Simulation summary

rev-vdW-DF2 gives the band of the torsion of OH bonded to Si (mixed with the bend of OH bonded to Hf; one mode per cell) at the reacting site after the step O-HfI3* + H2O → O-HfI2(OH)* + HI (earlier: HfI4 binds at O-H and loses I as HI) on OH-terminated α-cristobalite SiO$_{2}$(101) with 4.9 single Si-OH groups per nm² (1.6 nm² surface cell) (remark: such values missed their lab check in r2SCAN+rVV10; the product may have lower forms; less sure, as it couples to atoms that were held) a harmonic vibrational frequency of 733 cm⁻¹. r2SCAN+rVV10 predicts that the band of the umbrella of CH3 bonded to C (one mode per cell) at the reacting site after the step N-H* + Ru(EtCp)(dmpd) → N-Ru(EtCp)* + Hdmpd (dmpd = 2,4-dimethylpentadienyl) on β-Si$_{3}$N$_{4}$(0001) surface terminated with 6.0 NH$_{2}$ and 6.0 NH per nm² (1.5 nm² surface cell) (remark: such values missed their lab check in r2SCAN+rVV10; the product may have lower forms) has a harmonic vibrational frequency of 1387 cm⁻¹. rev-vdW-DF2 predicts that the band of the bend of OH bonded to two Zn (the lower in wavenumber of 2 such; one mode per cell) at the reacting site before the step O-H* + O-SiH3* → (O)2SiH2* + H2 (earlier: SiH3(NiPr2) binds at O-H and loses NiPr2 as HNiPr2) on a-InGaZnO$_{4}$ (6.9 OH/nm²) (1.2 nm² surface cell) (remark: such values missed their lab check in r2SCAN+rVV10; one small patch, and a learned potential made the glass; less sure, as it couples to atoms that were held) has a harmonic vibrational frequency of 727 cm⁻¹.